Computed values

one Ca atom on a substrate-free GaS single layer with an isolated S vacancy in the uppermost S plane
functional: rev-vdW-DF2 on r²SCAN+rVV10 geometries
remark: the same calculation in r2SCAN+rVV10 missed its lab check
energy relative to the free atom (at the transition state for passing through): -0.57 eV
energy relative to an adatom on the pristine sheet (at the transition state for passing through): 1.01 eV

one Si atom on a free-standing hexagonal BN monolayer with two adjacent atoms missing
functional: rev-vdW-DF2 on r²SCAN+rVV10 geometries
remark: r2SCAN+rVV10 missed the one such barrier measured; partly strain, at r2SCAN+rVV10's lattice constant
energy relative to the free atom (at the transition state for passing through): -8.07 eV
energy relative to an adatom on the pristine sheet (at the transition state for passing through): -7.30 eV

single F atom on freestanding graphene with a pore formed by removing one C₆ ring and replacing the 6 edge atoms with O
functional: r²SCAN+rVV10
remark: not checked against measurements; roughly relaxed, and needn't be a minimum or a saddle
energy relative to the free atom (held at the neck of the widest channel): -0.56 eV

one fluorine atom on suspended monolayer 1H-WSe₂ with a single top-side selenium vacancy
functional: RPBE-D3(0) on r²SCAN+rVV10 geometries
remark: r2SCAN+rVV10 missed the one such barrier measured; bonds of the sheet break open; partly strain, at r2SCAN+rVV10's lattice constant
energy relative to the free atom (at the transition state for passing through): 1.05 eV
energy relative to ½ F2 (at the transition state for passing through): 2.03 eV
energy relative to an adatom on the pristine sheet (at the transition state for passing through): 2.72 eV

one Sr atom on free-standing pristine monolayer 1T-HfS2
functional: HSE06+rVV10 on r²SCAN+rVV10 geometries
remark: the same calculation in r2SCAN+rVV10 missed its lab check; may not be converged
energy relative to the free atom (at the transition state for passing through): 2.87 eV

one N atom on free-standing monolayer h-BN with a four-atom hole (one N and its three neighbours) whose 6 rim atoms are replaced by O
functional: r²SCAN+rVV10
remark: not checked against measurements; roughly relaxed, and needn't be a minimum or a saddle
energy relative to the free atom (held at the neck of the widest channel): 0.37 eV

single Zr adatom on suspended single-layer 1H-MoS₂ in which one vertical S pair is replaced by O
functional: RPBE on r²SCAN+rVV10 geometries
remark: the same calculation in r2SCAN+rVV10 missed its lab check
energy relative to the free atom (at the transition state for passing through): -0.66 eV
energy relative to an adatom on the pristine sheet (at the transition state for passing through): 1.87 eV

one H atom on free-standing graphene with a divacancy
functional: r²SCAN+rVV10
remark: not checked against measurements; roughly relaxed, and needn't be a minimum or a saddle
energy relative to the free atom (held at the neck of the widest channel): 0.08 eV

isolated Hf atom on substrate-free 1H-WSe₂ single layer with two side-by-side through-thickness Se divacancies
functional: HSE06+rVV10 on r²SCAN+rVV10 geometries
remark: the same calculation in r2SCAN+rVV10 missed its lab check
energy relative to the free atom (at the transition state for passing through): -5.51 eV
energy relative to an adatom on the pristine sheet (at the transition state for passing through): -3.86 eV

isolated Cs atom on a suspended pristine GaSe monolayer
functional: HSE06+rVV10 on r²SCAN+rVV10 geometries
remark: the same calculation in r2SCAN+rVV10 missed its lab check; may not be converged
energy relative to the free atom (at the transition state for passing through): 3.16 eV

one N atom on free-standing 1H-MoS₂ monolayer doped with one O on an upper-face S site
functional: rev-vdW-DF2 on r²SCAN+rVV10 geometries
remark: r2SCAN+rVV10 missed the one such barrier measured; partly strain, at r2SCAN+rVV10's lattice constant
energy relative to the free atom (at the transition state for passing through): -0.06 eV
energy relative to ½ N2 (at the transition state for passing through): 5.05 eV
energy relative to an adatom on the pristine sheet (at the transition state for passing through): 1.38 eV

one Co atom on free-standing monolayer 1H-MoSe2 with two neighbouring empty Se columns
functional: rev-vdW-DF2 on r²SCAN+rVV10 geometries
remark: the same calculation in r2SCAN+rVV10 missed its lab check; the path didn't fully converge
energy relative to the free atom (at the transition state for passing through): -3.47 eV
energy relative to an adatom on the pristine sheet (at the transition state for passing through): -1.14 eV